Simulation summary

## amorphous SiO2 surface carrying 4.1 × 10¹⁴ OH/cm², band of the O-H stretch of hydrogen-bonded OH bonded to Si (mixed with the O-H stretch of weakly hydrogen-bonded OH bonded to Si; the higher in wavenumber of 2 such; one mode per cell) at the reacting site before the step O-H* + O-Si(nPr)Cl2* → (O)2Si(nPr)Cl* + HCl (earlier: Si(nPr)Cl3 binds at O-H and loses Cl as HCl), cell area 1.5 nm²
PBEsol results
remark: one small patch, and a learned potential made the glass
mean bond distance of the stretching bonds: 0.981 Å